When a sheet of RhTeBr in P21/m (2 layers) is calculated with DFT (LDA), the electron affinity is 5.53 eV.

We ran MS2 on the (0 0 1) surface plane of tetragonal iron trialuminide (FeAl3) in P42/mnm (15.7 Å film) and found that its electron affinity is 3.64 eV.

When a sheet of VPt3S3Se5 in Cm (1 layer) is calculated with DFT (r2SCAN) (remark: doubtful), the electron affinity is 5.16 eV.

When a (11-20) film of RbBS2 (about 8 Å thick) is calculated with TASK, the electron affinity is 0.48 eV.

When the (11-20) surface plane of rhombohedral LiSnBr3 in R3c (14.4 Å film) is calculated with hybrid DFT (HSE06), the electron affinity is 3.40 eV.

We ran DFT-PBEsol on the (0 1 0) surface plane of monoclinic Pb3S2Se in P21/m (9.0 Å film) (remark: doubtful: the cells may differ in a second way, such as a distortion that only some of them made, so their differences needn't come from the stated change) and found that its electron affinity is 3.63 eV.

We ran hybrid DFT (HSE06) on the (10-10) surface of Rb2LiTiCl6 in P-3m1 (18.1 Å film) and found that its electron affinity is 2.65 eV.

When the (100) surface of K2NaNbSe4 in I-42m (12.0 Å film) is calculated with DFT (LDA), the electron affinity is 4.23 eV.

We ran DFT-PBEsol on the (0 0 1) surface plane of orthorhombic Al2GeO5 in Cmcm (9.4 Å film) and found that its electron affinity is 4.30 eV.

We ran DFT-PBEsol on the (1 1 0) surface plane of orthorhombic ordered GaP0.5As0.5 in Pca21 (9.6 Å film) and found that its electron affinity is 4.26 eV.

When the (11-20) surface plane of hexagonal KScO2 in P63/mmc (8.0 Å film) is calculated with hybrid DFT (HSE06), the electron affinity is 0.73 eV.

When the (1 0 0) surface plane of tetragonal Al3AsSb2 in I-4m2 (8.5 Å film) is calculated with DFT-PBEsol, the electron affinity is 4.27 eV.

When the (100) surface of CsSbF4 in C2 (11.3 Å film) is calculated with r2SCAN+D3(BJ)-ATM, the electron affinity is 2.22 eV.

When the (010) surface of CdTe in Pbca (18.4 Å film) is calculated with hybrid DFT (HSE06), the electron affinity is 3.81 eV. In the lab, CdTe (F-43m) shows an electron affinity of 4.28 eV (p-type).

When the (10-10) surface plane of rhombohedral KGdTe2 in R-3m (7.7 Å film) is calculated with hybrid DFT (HSE06), the electron affinity is 3.98 eV.

We ran r2SCAN+D4 on the (100) surface of In5GaSb6 in C2 (20.5 Å film) and found that its electron affinity is 4.08 eV.

When the (0 1 0) surface plane of monoclinic KCl2 in C2/m (10.8 Å film) is calculated with DFT (LDA), the electron affinity is 3.77 eV.

We ran DFT (r2SCAN) on the (010) surface of α-RuP4 in P21/c (4.7 Å film) and found that its electron affinity is 5.07 eV.

When the (1 0 0) surface plane of monoclinic Pb2HgS3 in C2/m (6.0 Å film) is calculated with DFT-PBEsol, the electron affinity is 4.20 eV.

We ran DFT (r2SCAN) on the (100) surface of KNaCdSnS4 in I-4 (13.9 Å film) and found that its electron affinity is 3.93 eV.

When an atomically thin sheet of monoclinic SbS2 in C2/m (1 layer) is calculated with HSE06+D3, the electron affinity is 3.74 eV.

We ran HSE06@PBE on the (0 1 0) surface plane of monoclinic Al2PN in Cm (15.6 Å film) and found that its electron affinity is 2.82 eV.

When the (11-20) surface plane of trigonal InBP2 in P3m1 (9.0 Å film) is calculated with rMS-RPBEl, the electron affinity is 3.95 eV.

We ran GAM on the (0 0 1) surface plane of orthorhombic LaCrS3 in Pnma (19.4 Å film) and found that its electron affinity is 4.21 eV.

We ran HSE12s on the (100) surface of CsMgBi in P4/nmm (7.5 Å film) and found that its electron affinity is 2.65 eV.

When the (11-20) surface plane of rhombohedral lead hafnate (PbHfO3) in R-3 (5.6 Å film) is calculated with DFT-PBEsol, the electron affinity is 2.54 eV.

When the (0 1 0) surface plane of monoclinic K2HSBr in P21/m (12.0 Å film) is calculated with hybrid DFT (HSE06), the electron affinity is 1.47 eV.

When the (0 1 0) surface plane of monoclinic ordered Mg0.5Zn0.5S0.75Te0.25 in Cm (8.0 Å film) is calculated with hybrid DFT (HSE06), the electron affinity is 3.05 eV.

When the (001) surface of orthorhombic SrSnO3 in Pnma (5.7 Å film) is calculated with hybrid DFT (HSE06), the electron affinity is 2.47 eV.

When the (11-20) surface plane of rhombohedral barium zirconate (BaZrO3) in R-3c (11.8 Å film) is calculated with HISS, the electron affinity is 1.61 eV.

When the (0 0 1) surface plane of tetragonal SrZnCl4 in I41/a (7.1 Å film) is calculated with DFT-PBEsol, the electron affinity is 3.02 eV.

We ran PBEsol+D3(BJ) on the (1 0 0) surface plane of triclinic NaPSe3 in P-1 (17.6 Å film) and found that its electron affinity is 4.16 eV.